[HSE06] AcAlF6 (R-3m, #166): formation energy per atom = -4.06 eV/atom
[r²SCAN] NaMo2O4 (P-1, #2): formation energy per atom = -2.05 eV/atom
[PBE] zinc-blende ZnS (F-43m): formation energy per atom = -0.82 eV/atom [lab value: formation enthalpy -205.98 kJ/mol (sphalerite, 298.15 K)]
[r2SCAN+rVV10] Mn4Rh4IrSb (R3m, #160): formation energy per atom = -0.49 eV/atom
[r²SCAN] La3Mn2N5 (Immm): formation energy per atom = -1.19 eV/atom
[r²SCAN] TaCo3Ir (Cmmm): formation energy per atom = -0.21 eV/atom
[HSE06] Lu4N2S3 (Pnnm, #58): formation energy per atom = -2.00 eV/atom
[PBE] 2H-barium manganese trioxide (P6_3/mmc, #194): formation energy per atom = -2.31 eV/atom
[r²SCAN] SrBe2Sb2 (P-3m1, #164): formation energy per atom = -0.41 eV/atom
[HSE06] Hg2SiO4 (I41/a): formation energy per atom = -1.40 eV/atom
[r²SCAN] Ni3Pt (P6_3/mmc, #194): formation energy per atom = -0.06 eV/atom
[r²SCAN] Cs3NbSn5 (Cmcm, #63): formation energy per atom = -0.22 eV/atom
[r2SCAN+rVV10] Cu3W2Cl9 (P1, #1): formation energy per atom = -0.82 eV/atom
[r²SCAN] ScHf2TiN5 (Cm, #8): formation energy per atom = -1.87 eV/atom
[PBE] Li8Al4Te (R-3m): formation energy per atom = -0.33 eV/atom
[r²SCAN] K2SO4 (P-3m1): formation energy per atom = -2.02 eV/atom [lab value: K2SO4 (arcanite, Pnma): formation enthalpy -1437.8 kJ/mol (298 K)]
[r²SCAN] AcIn3 (Pm-3m, #221): formation energy per atom = -0.49 eV/atom
[PBE] half-Heusler MgAgAs: formation energy per atom = -0.32 eV/atom
[r²SCAN] UReB4 (Cmmm, #65): formation energy per atom = -0.58 eV/atom
[r²SCAN] Ac3Ni3Bi4 (I-43d): formation energy per atom = -0.63 eV/atom
[r2SCANh] m-lithium zirconium oxide: formation energy per atom = -2.98 eV/atom [lab value: formation enthalpy -1762.3 kJ/mol (298 K)]
[PBE] C14 MgCo2: formation energy per atom = -0.02 eV/atom
[r2SCAN+U] sodium trifluoromanganate (NaMnF3) (Cmcm, #63): formation energy per atom = -2.96 eV/atom
[r²SCAN] BeIn2S4 (I-4, #82): formation energy per atom = -0.86 eV/atom